Relaxed structures from a DFT study of these cases:
- a 2-atom Co cluster on α-cristobalite SiO2(101) with 4.9 Si-H per nm²
- a single Co adatom on α-cristobalite SiO2(101) with 4.9 Si-H per nm²
- a 3-atom Co cluster on α-cristobalite SiO2(101) with 4.9 Si-H per nm²
- a 4-atom Co cluster on α-cristobalite SiO2(101) with 4.9 Si-H per nm²
- a 5-atom Co cluster on α-cristobalite SiO2(101) with 4.9 Si-H per nm²
- a 6-atom Co cluster on α-cristobalite SiO2(101) with 4.9 Si-H per nm²

They can include metastable forms and reference structures, such as a clean host or a free molecule. Learned potentials proposed many of the starting structures, and made any amorphous part.

A slab (Co3H16O56Si32, net moment 5 μB), relaxed in PBEsol with the first 40 atoms held:
107
Lattice="12.8567 0 0 -2.0524 12.6918 0 0 0 26.7" pbc="T T F"
H 7.08 2.814 2
H 3.353 5.987 2
H -0.375 9.16 2
H 8.755 12.333 2
H 1.73 0.184 2.474
H 10.859 3.357 2.474
H 7.132 6.53 2.474
H 3.405 9.703 2.474
O 5.86 1.102 3.332
O 2.133 4.275 3.332
O 11.262 7.448 3.332
O 7.535 10.621 3.332
Si 6.589 2.542 3.355
Si 2.862 5.715 3.355
Si -0.866 8.888 3.355
Si 8.264 12.061 3.355
Si 2.254 0.294 3.843
O 9.267 0.518 3.774
Si 11.383 3.467 3.843
O 5.539 3.691 3.774
Si 7.656 6.64 3.843
O 1.812 6.864 3.774
Si 3.929 9.813 3.843
O 10.941 10.037 3.774
O 0 2.816 3.898
O 9.129 5.989 3.898
O 5.402 9.162 3.898
O 1.675 12.335 3.898
Si 5.232 0.017 4.345
O 2.383 1.84 4.29
Si 1.505 3.19 4.345
O 11.512 5.013 4.29
Si 10.634 6.363 4.345
O 7.785 8.186 4.29
Si 6.907 9.536 4.345
O 4.058 11.359 4.29
O 7.806 2.578 4.414
O 4.078 5.75 4.414
O 0.351 8.923 4.414
O 9.48 12.096 4.414
Si 10.77 11.223 4.84
Si 9.116 1.718 4.871
O 10.41 2.689 4.877
Si 5.377 4.892 4.862
O 6.687 5.847 4.882
Si 1.651 8.071 4.87
O 2.967 9.017 4.879
O -0.771 12.169 4.868
O 5.272 0.659 5.837
O 1.539 3.823 5.84
O 6.93 10.17 5.844
O 10.659 6.986 5.851
O 10.509 10.463 6.255
O 9.021 1.145 6.391
O 5.156 4.334 6.37
O 1.449 7.575 6.402
Si 4.667 0.454 7.325
Si 0.923 3.667 7.328
Si 10.074 6.823 7.348
O 0.053 2.315 7.423
O 9.201 5.462 7.419
Si 6.372 10.006 7.352
O 1.839 11.732 7.372
O 5.625 8.576 7.474
O -0.042 4.928 7.643
O -1.613 12.505 7.567
O 3.635 1.664 7.661
O 9.12 8.093 7.71
Si -1.654 10.896 7.652
O 5.353 11.21 7.714
O -0.217 10.171 7.77
Si 9.537 1.403 7.923
Si 5.711 4.528 7.886
Si 1.991 7.809 7.922
O 7.178 3.858 8.021
O 3.464 7.139 8.043
O 10.981 0.758 8.271
O 9.636 2.99 8.252
O 5.85 6.089 8.308
O 5.857 0.524 8.431
Si 12.59 1.043 8.399
O 2.11 3.674 8.44
Si 8.688 4.295 8.43
O 2.104 9.348 8.418
O 7.601 10.105 8.424
O 11.244 6.84 8.472
Si 4.991 7.461 8.473
Si 1.184 10.714 8.482
Si 3.418 2.787 8.817
Si -0.259 6.008 8.84
Si 8.911 9.244 8.827
Si 5.138 12.376 8.841
O 8.46 0.691 8.908
O 4.707 3.772 8.916
O 0.995 7.028 8.942
O 10.226 10.274 8.873
H 8.759 4.77 9.833
H -0.126 1.888 9.87
H 5.085 7.924 9.878
H 1.971 11.226 9.927
H 3.186 2.135 10.146
H -0.434 5.357 10.158
H 8.785 8.712 10.201
Co -1.498 11.274 10.243
H 4.952 11.786 10.186
Co 0.821 0.692 10.334
Co 0.565 11.839 10.321

A slab (Co3H16O56Si32, net moment 5 μB), relaxed in rev-vdW-DF2 with the first 40 atoms held:
107
Lattice="12.8567 0 0 -2.0524 12.6918 0 0 0 26.7" pbc="T T F"
H 7.08 2.814 2
H 3.353 5.987 2
H -0.375 9.16 2
H 8.755 12.333 2
H 1.73 0.184 2.474
H 10.859 3.357 2.474
H 7.132 6.53 2.474
H 3.405 9.703 2.474
O 5.86 1.102 3.332
O 2.133 4.275 3.332
O 11.262 7.448 3.332
O 7.535 10.621 3.332
Si 6.589 2.542 3.355
Si 2.862 5.715 3.355
Si -0.866 8.888 3.355
Si 8.264 12.061 3.355
Si 2.254 0.294 3.843
O 9.267 0.518 3.774
Si 11.383 3.467 3.843
O 5.539 3.691 3.774
Si 7.656 6.64 3.843
O 1.812 6.864 3.774
Si 3.929 9.813 3.843
O 10.941 10.037 3.774
O 0 2.816 3.898
O 9.129 5.989 3.898
O 5.402 9.162 3.898
O 1.675 12.335 3.898
Si 5.232 0.017 4.345
O 2.383 1.84 4.29
Si 1.505 3.19 4.345
O 11.512 5.013 4.29
Si 10.634 6.363 4.345
O 7.785 8.186 4.29
Si 6.907 9.536 4.345
O 4.058 11.359 4.29
O 7.806 2.578 4.414
O 4.078 5.75 4.414
O 0.351 8.923 4.414
O 9.48 12.096 4.414
Si 10.77 11.222 4.844
Si 9.114 1.715 4.876
O 10.413 2.687 4.887
Si 5.377 4.89 4.865
O 6.689 5.847 4.892
Si 1.65 8.068 4.875
O 2.967 9.018 4.889
O -0.77 12.171 4.879
O 5.262 0.664 5.841
O 1.533 3.825 5.845
O 10.667 7.006 5.846
O 6.935 10.189 5.84
O 10.5 10.455 6.258
O 9.002 1.125 6.391
O 5.154 4.314 6.368
O 1.443 7.546 6.401
Si 4.654 0.46 7.332
Si 0.923 3.657 7.339
Si 10.069 6.816 7.337
Si 6.352 10.006 7.339
O 0.093 2.275 7.442
O 9.239 5.423 7.382
O 5.601 8.57 7.42
O 1.823 11.733 7.386
O -1.567 12.453 7.629
O 3.622 1.672 7.68
O -0.072 4.9 7.661
O 9.074 8.056 7.705
Si -1.652 10.84 7.664
O 5.326 11.207 7.707
O -0.209 10.119 7.782
Si 9.542 1.368 7.92
Si 5.741 4.518 7.874
Si 2.004 7.773 7.919
O 7.206 3.83 7.992
O 3.476 7.086 8.028
O 10.988 0.697 8.225
O 9.669 2.956 8.253
O 5.899 6.089 8.27
O 5.848 0.528 8.44
Si 12.592 1.003 8.41
O 2.119 3.697 8.449
Si 8.719 4.267 8.41
Si 5.007 7.444 8.44
O 2.139 9.322 8.394
O 7.571 10.085 8.431
O 11.239 6.852 8.469
Si 1.198 10.679 8.485
Si 3.432 2.811 8.835
Si 8.88 9.213 8.828
O 8.464 0.666 8.917
O 4.733 3.786 8.92
Si -0.275 6 8.851
O 0.999 7.004 8.943
O 10.21 10.224 8.872
Si 5.124 12.365 8.85
H 8.78 4.762 9.802
H 5.108 7.921 9.836
H -0.181 1.823 9.891
H 1.97 11.19 9.932
H 3.223 2.188 10.167
H -0.461 5.363 10.169
H 8.75 8.678 10.197
H 4.936 11.768 10.186
Co 0.757 0.616 10.408
Co -1.526 11.179 10.351
Co 0.549 11.769 10.369

A slab (Co3H16O56Si32, net moment 5 μB), relaxed in rev-vdW-DF2 with the first 40 atoms held:
107
Lattice="12.8567 0 0 -2.0524 12.6918 0 0 0 26.7" pbc="T T F"
H 7.08 2.814 2
H 3.353 5.987 2
H -0.375 9.16 2
H 8.755 12.333 2
H 1.73 0.184 2.474
H 10.859 3.357 2.474
H 7.132 6.53 2.474
H 3.405 9.703 2.474
O 5.86 1.102 3.332
O 2.133 4.275 3.332
O 11.262 7.448 3.332
O 7.535 10.621 3.332
Si 6.589 2.542 3.355
Si 2.862 5.715 3.355
Si -0.866 8.888 3.355
Si 8.264 12.061 3.355
Si 2.254 0.294 3.843
O 9.267 0.518 3.774
Si 11.383 3.467 3.843
O 5.539 3.691 3.774
Si 7.656 6.64 3.843
O 1.812 6.864 3.774
Si 3.929 9.813 3.843
O 10.941 10.037 3.774
O 0 2.816 3.898
O 9.129 5.989 3.898
O 5.402 9.162 3.898
O 1.675 12.335 3.898
Si 5.232 0.017 4.345
O 2.383 1.84 4.29
Si 1.505 3.19 4.345
O 11.512 5.013 4.29
Si 10.634 6.363 4.345
O 7.785 8.186 4.29
Si 6.907 9.536 4.345
O 4.058 11.359 4.29
O 7.806 2.578 4.414
O 4.078 5.75 4.414
O 0.351 8.923 4.414
O 9.48 12.096 4.414
Si 9.106 1.719 4.863
O 10.415 2.679 4.887
Si 5.378 4.891 4.864
O 6.689 5.848 4.891
Si 1.65 8.062 4.865
O 2.962 9.017 4.889
Si 10.779 11.238 4.861
O -0.768 12.194 4.889
O 10.617 7.013 5.847
O 5.252 0.58 5.886
O 1.51 3.808 5.855
O 7.075 10.09 5.861
O 8.885 1.14 6.35
O 5.146 4.325 6.366
O 1.415 7.474 6.36
O 10.547 10.648 6.355
O 5.333 8.584 7.191
Si 6.192 9.967 7.203
O -0.004 2.191 7.315
Si 0.858 3.574 7.324
O 9.151 5.38 7.32
Si 9.964 6.786 7.315
O 5.326 11.321 7.29
O 1.59 11.718 7.321
Si 4.63 0.332 7.377
O -0.135 4.813 7.688
O 8.93 8.004 7.691
O 3.734 1.641 7.752
Si 9.355 1.348 7.892
Si 5.67 4.575 7.887
Si 1.925 7.703 7.89
Si 11.03 10.88 7.888
O 10.809 0.637 8.095
O 7.113 3.865 8.092
O 3.382 7.012 8.093
O -0.406 10.139 8.144
O 5.853 6.166 8.222
O 9.562 2.926 8.261
Si 4.913 7.495 8.344
O 2.073 9.277 8.259
O -1.64 12.446 8.269
Si 12.341 1.092 8.412
Si 8.656 4.268 8.414
Si 1.139 10.607 8.429
O 2.016 3.517 8.464
O 11.124 6.78 8.457
O 7.203 9.857 8.547
O 5.714 0.111 8.576
O 8.241 0.683 8.848
Si -0.376 5.948 8.839
Si 8.688 9.137 8.837
Si 5.145 12.08 8.789
Si 3.419 2.782 8.871
O 4.604 3.906 8.909
O 0.877 6.985 8.899
O 9.882 10.229 8.854
H 5.107 8.133 9.68
H 12.479 1.635 9.78
H 8.805 4.813 9.781
H 1.279 11.134 9.801
Co 5.951 10.492 10.12
H 3.281 2.209 10.222
H -0.546 5.342 10.173
H 8.586 8.542 10.204
H 4.789 11.098 10.886
Co 7.597 9.769 11.699
Co 5.972 10.871 12.308

A slab (Co4H16O56Si32, net moment 8 μB), relaxed in r2SCAN+rVV10 with the first 40 atoms held:
108
Lattice="12.8567 0 0 -2.0524 12.6918 0 0 0 26.7" pbc="T T F"
H 7.08 2.814 2
H 3.353 5.987 2
H -0.375 9.16 2
H 8.755 12.333 2
H 1.73 0.184 2.474
H 10.859 3.357 2.474
H 7.132 6.53 2.474
H 3.405 9.703 2.474
O 5.86 1.102 3.332
O 2.133 4.275 3.332
O 11.262 7.448 3.332
O 7.535 10.621 3.332
Si 6.589 2.542 3.355
Si 2.862 5.715 3.355
Si -0.866 8.888 3.355
Si 8.264 12.061 3.355
Si 2.254 0.294 3.843
O 9.267 0.518 3.774
Si 11.383 3.467 3.843
O 5.539 3.691 3.774
Si 7.656 6.64 3.843
O 1.812 6.864 3.774
Si 3.929 9.813 3.843
O 10.941 10.037 3.774
O 0 2.816 3.898
O 9.129 5.989 3.898
O 5.402 9.162 3.898
O 1.675 12.335 3.898
Si 5.232 0.017 4.345
O 2.383 1.84 4.29
Si 1.505 3.19 4.345
O 11.512 5.013 4.29
Si 10.634 6.363 4.345
O 7.785 8.186 4.29
Si 6.907 9.536 4.345
O 4.058 11.359 4.29
O 7.806 2.578 4.414
O 4.078 5.75 4.414
O 0.351 8.923 4.414
O 9.48 12.096 4.414
Si 9.104 1.721 4.842
Si 5.375 4.889 4.85
Si 1.651 8.068 4.841
Si 10.778 11.24 4.847
O 10.408 2.675 4.865
O 6.68 5.846 4.864
O 2.954 9.021 4.866
O -0.774 12.192 4.865
O 5.22 0.657 5.833
O 1.564 3.818 5.817
O 6.937 10.162 5.835
O 10.689 6.966 5.855
O 8.896 1.132 6.327
O 5.169 4.298 6.335
O 1.458 7.481 6.332
O 10.58 10.654 6.337
Si 4.692 0.443 7.348
Si 1.035 3.555 7.304
O 9.364 5.258 7.321
Si 10.12 6.679 7.338
O 5.651 8.451 7.337
Si 6.389 9.888 7.326
O 0.294 2.126 7.388
O 1.905 11.691 7.403
O -0.045 4.728 7.622
O 5.343 11.041 7.748
O 11.045 0.662 7.796
Si 9.553 1.272 7.796
O 3.66 1.601 7.791
Si 5.783 4.432 7.825
Si 2.08 7.658 7.81
O 9.101 7.851 7.765
Si -1.661 10.8 7.824
O 7.257 3.768 7.874
O 3.534 6.976 7.909
O -0.189 10.138 7.886
O 5.94 5.992 8.241
O 2.216 9.207 8.24
O 9.669 2.82 8.26
O 2.276 3.744 8.319
Si 8.755 4.152 8.341
O -1.512 12.342 8.285
O 5.963 0.463 8.355
Si 12.523 1.013 8.404
Si 5.053 7.338 8.351
O 7.61 9.913 8.387
Si 1.305 10.546 8.368
O 11.308 6.662 8.461
Si -0.172 5.872 8.742
O 8.594 0.474 8.822
O 1.071 6.889 8.825
Si 8.916 9.064 8.83
O 10.222 10.016 8.845
Si 5.192 12.269 8.803
O 4.837 3.676 8.877
Si 3.481 2.762 8.956
H 8.781 4.675 9.716
H 5.094 7.843 9.732
H 1.31 11.002 9.766
H 11.936 1.117 9.919
H -0.242 5.231 10.137
H 8.72 8.538 10.185
H 4.977 11.758 10.161
H 3.905 1.7 10.259
Co 0.382 1.874 10.458
Co 1.093 4.093 10.489
Co 2.668 2.377 10.941
Co 3.165 4.502 11.482

A slab (Co4H16O56Si32, net moment 6 μB), relaxed in r2SCAN+rVV10 with the first 40 atoms held:
108
Lattice="12.8567 0 0 -2.0524 12.6918 0 0 0 26.7" pbc="T T F"
H 7.08 2.814 2
H 3.353 5.987 2
H -0.375 9.16 2
H 8.755 12.333 2
H 1.73 0.184 2.474
H 10.859 3.357 2.474
H 7.132 6.53 2.474
H 3.405 9.703 2.474
O 5.86 1.102 3.332
O 2.133 4.275 3.332
O 11.262 7.448 3.332
O 7.535 10.621 3.332
Si 6.589 2.542 3.355
Si 2.862 5.715 3.355
Si -0.866 8.888 3.355
Si 8.264 12.061 3.355
Si 2.254 0.294 3.843
O 9.267 0.518 3.774
Si 11.383 3.467 3.843
O 5.539 3.691 3.774
Si 7.656 6.64 3.843
O 1.812 6.864 3.774
Si 3.929 9.813 3.843
O 10.941 10.037 3.774
O 0 2.816 3.898
O 9.129 5.989 3.898
O 5.402 9.162 3.898
O 1.675 12.335 3.898
Si 5.232 0.017 4.345
O 2.383 1.84 4.29
Si 1.505 3.19 4.345
O 11.512 5.013 4.29
Si 10.634 6.363 4.345
O 7.785 8.186 4.29
Si 6.907 9.536 4.345
O 4.058 11.359 4.29
O 7.806 2.578 4.414
O 4.078 5.75 4.414
O 0.351 8.923 4.414
O 9.48 12.096 4.414
Si 9.107 1.721 4.847
Si 1.651 8.069 4.839
Si 10.778 11.241 4.847
O 10.407 2.679 4.861
Si 5.373 4.888 4.854
O 6.678 5.843 4.862
O 2.953 9.022 4.864
O -0.773 12.189 4.862
O 5.208 0.659 5.831
O 1.591 3.826 5.808
O 6.927 10.16 5.836
O 10.674 6.95 5.862
O 8.937 1.139 6.339
O 5.155 4.309 6.345
O 1.449 7.492 6.331
O 10.568 10.662 6.336
Si 0.941 3.592 7.245
Si 4.638 0.486 7.334
O 0.218 2.166 7.344
O 9.207 5.346 7.331
Si 10.064 6.712 7.34
O 5.561 8.518 7.35
Si 6.342 9.934 7.321
O 1.824 11.749 7.412
O -0.1 4.809 7.486
O 3.622 1.689 7.715
O 9.115 7.953 7.733
O 5.329 11.13 7.703
Si 9.532 1.343 7.833
Si 2.022 7.692 7.825
Si -1.7 10.864 7.828
Si 5.699 4.478 7.86
O -0.246 10.166 7.934
O 11.019 0.747 7.958
O 7.159 3.794 7.982
O 3.474 7.014 7.974
O 9.608 2.909 8.233
O 5.881 6.046 8.234
O 2.159 9.248 8.234
O -1.516 12.414 8.224
O 2.145 3.779 8.337
O 5.891 0.503 8.363
Si 8.671 4.218 8.368
Si 4.999 7.394 8.37
O 7.545 9.94 8.402
Si 1.253 10.588 8.38
Si 12.541 1.09 8.475
O 11.227 6.624 8.487
Si -0.223 5.862 8.705
O 8.519 0.572 8.832
O 0.987 6.923 8.812
Si 8.883 9.131 8.826
Si 5.145 12.331 8.786
Si 3.398 2.775 8.941
O 4.691 3.775 8.902
O 10.147 10.137 8.858
H 8.749 4.735 9.744
H 5.078 7.893 9.752
H 1.291 11.04 9.78
H -0.18 5.094 10.035
H 11.947 0.903 10.094
Co 1.165 3.847 10.112
H 4.938 11.781 10.131
H 3.911 1.632 10.194
H 8.707 8.572 10.17
Co 0.238 1.792 10.585
Co 2.594 2.113 10.849
Co 1.025 3.253 12.257

A slab (Co4H16O56Si32, net moment 6 μB), relaxed in r2SCAN+rVV10 with the first 40 atoms held:
108
Lattice="12.8567 0 0 -2.0524 12.6918 0 0 0 26.7" pbc="T T F"
H 7.08 2.814 2
H 3.353 5.987 2
H -0.375 9.16 2
H 8.755 12.333 2
H 1.73 0.184 2.474
H 10.859 3.357 2.474
H 7.132 6.53 2.474
H 3.405 9.703 2.474
O 5.86 1.102 3.332
O 2.133 4.275 3.332
O 11.262 7.448 3.332
O 7.535 10.621 3.332
Si 6.589 2.542 3.355
Si 2.862 5.715 3.355
Si -0.866 8.888 3.355
Si 8.264 12.061 3.355
Si 2.254 0.294 3.843
O 9.267 0.518 3.774
Si 11.383 3.467 3.843
O 5.539 3.691 3.774
Si 7.656 6.64 3.843
O 1.812 6.864 3.774
Si 3.929 9.813 3.843
O 10.941 10.037 3.774
O 0 2.816 3.898
O 9.129 5.989 3.898
O 5.402 9.162 3.898
O 1.675 12.335 3.898
Si 5.232 0.017 4.345
O 2.383 1.84 4.29
Si 1.505 3.19 4.345
O 11.512 5.013 4.29
Si 10.634 6.363 4.345
O 7.785 8.186 4.29
Si 6.907 9.536 4.345
O 4.058 11.359 4.29
O 7.806 2.578 4.414
O 4.078 5.75 4.414
O 0.351 8.923 4.414
O 9.48 12.096 4.414
Si 9.107 1.72 4.848
Si 1.651 8.069 4.84
Si 10.778 11.241 4.848
O 10.408 2.679 4.863
Si 5.373 4.888 4.855
O 6.679 5.844 4.864
O 2.954 9.022 4.866
O -0.772 12.189 4.864
O 5.209 0.659 5.832
O 1.594 3.826 5.808
O 6.929 10.164 5.835
O 10.676 6.951 5.863
O 8.931 1.137 6.34
O 5.153 4.308 6.346
O 1.447 7.489 6.331
O 10.566 10.662 6.338
Si 0.949 3.584 7.247
Si 4.647 0.479 7.337
O 0.232 2.153 7.341
O 9.226 5.328 7.326
Si 10.071 6.702 7.341
O 5.576 8.506 7.343
Si 6.349 9.927 7.321
O 1.839 11.738 7.413
O -0.099 4.794 7.491
O 3.626 1.676 7.725
O 9.111 7.932 7.743
O 5.327 11.114 7.713
Si 9.536 1.331 7.831
Si 2.028 7.684 7.823
Si -1.696 10.854 7.829
O 11.025 0.735 7.939
Si 5.706 4.472 7.859
O -0.238 10.16 7.924
O 7.166 3.786 7.975
O 3.482 7.006 7.963
O 9.613 2.894 8.246
O 5.889 6.038 8.239
O 2.164 9.237 8.241
O -1.515 12.401 8.242
O 2.151 3.773 8.34
O 5.903 0.501 8.363
Si 8.678 4.207 8.365
Si 5.006 7.387 8.366
O 7.554 9.935 8.4
Si 1.259 10.58 8.379
Si 12.542 1.082 8.471
O 11.237 6.62 8.488
Si -0.216 5.851 8.707
O 8.533 0.552 8.834
O 1 6.907 8.813
Si 8.886 9.118 8.829
Si 5.151 12.321 8.79
Si 3.405 2.769 8.945
O 4.698 3.77 8.902
O 10.159 10.115 8.859
H 8.75 4.732 9.738
H 5.077 7.892 9.746
H 1.289 11.033 9.779
H -0.175 5.086 10.04
H 11.917 0.946 10.076
Co 1.164 3.839 10.116
H 4.939 11.778 10.137
H 3.924 1.645 10.201
H 8.704 8.568 10.176
Co 0.234 1.793 10.581
Co 2.601 2.116 10.854
Co 1.002 3.239 12.254

A slab (Co4H16O56Si32, net moment 6 μB), relaxed in r2SCAN+rVV10 with the first 40 atoms held:
108
Lattice="12.8567 0 0 -2.0524 12.6918 0 0 0 26.7" pbc="T T F"
H 7.08 2.814 2
H 3.353 5.987 2
H -0.375 9.16 2
H 8.755 12.333 2
H 1.73 0.184 2.474
H 10.859 3.357 2.474
H 7.132 6.53 2.474
H 3.405 9.703 2.474
O 5.86 1.102 3.332
O 2.133 4.275 3.332
O 11.262 7.448 3.332
O 7.535 10.621 3.332
Si 6.589 2.542 3.355
Si 2.862 5.715 3.355
Si -0.866 8.888 3.355
Si 8.264 12.061 3.355
Si 2.254 0.294 3.843
O 9.267 0.518 3.774
Si 11.383 3.467 3.843
O 5.539 3.691 3.774
Si 7.656 6.64 3.843
O 1.812 6.864 3.774
Si 3.929 9.813 3.843
O 10.941 10.037 3.774
O 0 2.816 3.898
O 9.129 5.989 3.898
O 5.402 9.162 3.898
O 1.675 12.335 3.898
Si 5.232 0.017 4.345
O 2.383 1.84 4.29
Si 1.505 3.19 4.345
O 11.512 5.013 4.29
Si 10.634 6.363 4.345
O 7.785 8.186 4.29
Si 6.907 9.536 4.345
O 4.058 11.359 4.29
O 7.806 2.578 4.414
O 4.078 5.75 4.414
O 0.351 8.923 4.414
O 9.48 12.096 4.414
Si 9.108 1.725 4.841
Si 5.373 4.894 4.839
O 10.409 2.677 4.869
O 6.681 5.841 4.869
Si 1.646 8.061 4.853
O 2.952 9.018 4.864
Si 10.779 11.239 4.853
O -0.77 12.188 4.861
O 5.228 0.637 5.848
O 1.55 3.861 5.798
O 10.704 6.971 5.845
O 6.94 10.149 5.841
O 8.902 1.175 6.347
O 5.155 4.287 6.324
O 1.443 7.459 6.334
O 10.571 10.662 6.341
O 0.374 2.049 7.288
Si 0.969 3.538 7.259
O 9.387 5.243 7.272
Si 10.185 6.667 7.343
O 5.625 8.423 7.314
Si 6.399 9.843 7.329
Si 4.74 0.321 7.355
O 1.981 11.568 7.385
O -0.094 4.672 7.665
O 11.067 0.674 7.831
Si 9.578 1.241 7.808
O 7.263 3.761 7.834
Si 5.794 4.438 7.795
Si 2.018 7.554 7.843
O 9.132 7.818 7.767
Si -1.671 10.828 7.833
O 5.374 11.012 7.767
O 3.674 1.446 7.861
O 3.512 6.918 7.897
O -0.203 10.143 7.875
O 2.3 3.707 8.231
O 5.928 5.978 8.249
O 9.662 2.83 8.331
Si 8.735 4.203 8.305
Si 5.014 7.323 8.335
O 2.158 9.103 8.304
O -1.518 12.357 8.295
O 5.989 0.407 8.379
O 7.607 9.841 8.397
Si 1.297 10.471 8.375
Si 12.564 1.083 8.486
O 11.336 6.609 8.46
O 8.603 0.473 8.835
Si 3.514 2.753 8.777
O 4.863 3.625 8.842
O 1.063 6.744 8.844
Si 8.943 9.026 8.836
O 10.213 10.021 8.842
Si 5.228 12.226 8.831
Si -0.218 5.719 8.971
Co 11.271 3.212 9.536
H 8.762 4.73 9.68
H 5.06 7.836 9.713
H 1.315 10.988 9.752
Co 1.68 3.401 10.193
H 8.758 8.501 10.193
H 5.031 11.723 10.193
H 3.151 2.444 10.253
Co -0.013 2.079 10.484
H -0.65 6.021 10.682
Co -0.227 4.563 10.799
H 0.688 3.235 11.611

A slab (Co4H16O56Si32, net moment 10 μB), relaxed in r2SCAN+rVV10 with the first 40 atoms held:
108
Lattice="12.8567 0 0 -2.0524 12.6918 0 0 0 26.7" pbc="T T F"
H 7.08 2.814 2
H 3.353 5.987 2
H -0.375 9.16 2
H 8.755 12.333 2
H 1.73 0.184 2.474
H 10.859 3.357 2.474
H 7.132 6.53 2.474
H 3.405 9.703 2.474
O 5.86 1.102 3.332
O 2.133 4.275 3.332
O 11.262 7.448 3.332
O 7.535 10.621 3.332
Si 6.589 2.542 3.355
Si 2.862 5.715 3.355
Si -0.866 8.888 3.355
Si 8.264 12.061 3.355
Si 2.254 0.294 3.843
O 9.267 0.518 3.774
Si 11.383 3.467 3.843
O 5.539 3.691 3.774
Si 7.656 6.64 3.843
O 1.812 6.864 3.774
Si 3.929 9.813 3.843
O 10.941 10.037 3.774
O 0 2.816 3.898
O 9.129 5.989 3.898
O 5.402 9.162 3.898
O 1.675 12.335 3.898
Si 5.232 0.017 4.345
O 2.383 1.84 4.29
Si 1.505 3.19 4.345
O 11.512 5.013 4.29
Si 10.634 6.363 4.345
O 7.785 8.186 4.29
Si 6.907 9.536 4.345
O 4.058 11.359 4.29
O 7.806 2.578 4.414
O 4.078 5.75 4.414
O 0.351 8.923 4.414
O 9.48 12.096 4.414
Si 9.105 1.72 4.847
Si 5.377 4.892 4.841
Si 1.648 8.065 4.846
Si 10.779 11.238 4.846
O 10.409 2.675 4.867
O 6.68 5.849 4.868
O 2.955 9.018 4.867
O -0.773 12.193 4.867
O 5.245 0.646 5.839
O 1.531 3.825 5.83
O 10.673 6.997 5.832
O 6.939 10.154 5.841
O 8.912 1.124 6.333
O 5.18 4.277 6.317
O 1.442 7.473 6.333
O 10.583 10.643 6.332
Si 4.699 0.375 7.336
O 0.235 2.099 7.313
Si 0.977 3.534 7.314
O 9.39 5.279 7.323
Si 10.122 6.719 7.323
Si 6.389 9.891 7.335
O 1.907 11.627 7.336
O 5.64 8.457 7.356
O -0.064 4.691 7.743
O 9.076 7.874 7.74
O 5.348 11.053 7.741
Si 9.526 1.274 7.822
O 3.655 1.526 7.779
Si 5.823 4.42 7.791
Si 2.065 7.62 7.817
Si -1.661 10.791 7.821
O 10.99 0.596 7.899
O 7.294 3.767 7.855
O 3.536 6.954 7.857
O -0.195 10.119 7.898
O 9.693 2.826 8.245
O 5.961 5.983 8.191
O -1.508 12.344 8.245
Si 12.498 0.994 8.341
Si 8.789 4.167 8.337
Si 5.043 7.304 8.319
O 2.213 9.169 8.252
O 5.919 0.406 8.396
O 2.198 3.569 8.372
O 11.335 6.757 8.393
O 7.598 9.921 8.406
Si 1.311 10.513 8.351
O 8.531 0.517 8.84
O 4.857 3.636 8.81
Si -0.225 5.887 8.829
O 1.09 6.836 8.84
Si 8.909 9.065 8.834
O 10.207 10.029 8.843
Si 5.176 12.249 8.832
Si 3.509 2.752 8.854
H 12.543 1.516 9.715
H 8.8 4.68 9.714
H 5.089 7.758 9.745
H 1.346 11.022 9.73
H 3.383 2.01 10.183
H -0.408 5.358 10.184
H 8.724 8.523 10.183
H 4.99 11.71 10.181
Co 2.723 5.389 11.035
Co 4.656 6.365 11.215
Co 3.163 3.201 11.416
Co 5.004 4.367 11.983
